DFT results

## MgCp2 adsorbed on hydroxylated monoclinic HfO2(001), with 7.6 bridging OH per nm², coverage 0.95 per nm², intact
RPBE-D3//r2SCAN+rVV10 results
remark: not checked against measurements; partly dissociated, with a bond stretched by over 18%
energy of adsorption, negative when adsorption is favorable: -1.03 eV